PBEsol predicts that the (11$\bar{2}$0) facet of ZnSiN$_{2}$ (zinc silicon nitride) (space group #160) (t$_{film}$ = 7.7 Å) has a surface energy of 1.3 J/m^2.
LDA predicts that the (001) surface of AuAg3 (space group C2/m) (4.9 Å film) has a surface energy of 1.3 J/m^2.
r2SCAN predicts that the intermetallic CoCu(1 0 0) surface (space group #12) (t$_{film}$ = 4.0 Å) (remark: doubtful: it includes the strain energy of another functional's geometry) has a surface energy of 1.9 J/m^2.
optB86b-vdW predicts that the intermetallic NiCuAl$_{2}$(1 1 0) surface (space group #123) (t$_{film}$ = 6.2 Å) (remark: doubtful: it includes the strain energy of another functional's geometry) has a surface energy of 1.5 J/m^2.
PBE gives the (0 1 0) facet of CoB (cobalt monoboride) (space group #63) (t$_{film}$ = 14.3 Å) (remark: doubtful: it includes the strain energy of another functional's geometry) a surface energy of 2.5 J/m^2.
LDA gives the (10-11) surface of BaMg2Sb2 (space group P-3m1) (7.4 Å film) (remark: doubtful: it includes the strain energy of another functional's geometry) a surface energy of 0.8 J/m^2.
LDA predicts that the (110) surface of rutile SnO2 (space group P42/mnm) (16.8 Å film) (remark: doubtful: it includes the strain energy of another functional's geometry) has a surface energy of 1.4 J/m^2.
PBEsol+D3(BJ) predicts that the (010) surface of GaAlAs2 (space group Pmc21) (20.8 Å film) (remark: doubtful: it includes the strain energy of another functional's geometry) has a surface energy of 1.0 J/m^2.
PBEsol gives the AlBN$_{2}$(0 1 0) surface (space group #8) (t$_{film}$ = 6.7 Å) (remark: doubtful: it includes the strain energy of another functional's geometry) a surface energy of 2.3 J/m^2.
PBE predicts that the InAlNSb(11$\bar{2}$0) surface (space group #156) (t$_{film}$ = 7.9 Å) has a surface energy of 0.1 J/m^2.
Measurements on TiO2 (rutile, P42/mnm) find a mean surface energy of 2.2 J/m² (anhydrous surface). MACE-MPA-0 (machine-learned potential) predicts that the (0 0 1) facet of rutile (titanium dioxide) (t$_{film}$ = 5.9 Å) has a surface energy of 0.9 J/m^2.
PET-OMAD-S (machine-learned potential) gives the CuPt-ordered In$_{0.5}$Ga$_{0.5}$Sb(11$\bar{2}$0) surface (space group #160) (t$_{film}$ = 6.8 Å) a surface energy of 0.5 J/m^2.